First-principles data

With DFT (PBEsol), we obtain for Mg2GeO4 in Imma, No. 74 a lowest zone-center optical phonon frequency (negative if imaginary) of 151.3 1/cm.
Calculations on Ga3AlAg6Sr2 in P-6m2, No. 187 with MACE-MPA-0 (machine-learned potential) yield a vt (polycrystal) of 1.823 km/s and a ΘD (elastic) of 217.9 K.
Calculations on CdZnSr2O2Se2 in Cm, No. 8 (keeping the Sr2ZnCdO2Te2 lattice) with DD-r2SCANH yield a computed lowest direct band-gap energy E_dir of 3.168 eV.
Calculations on Co3Ni in Pmmm, No. 47 with EAM (force field) (remark: without LO-TO splitting) yield a maximum zone-center phonon frequency (no LO-TO splitting) of 317 1/cm.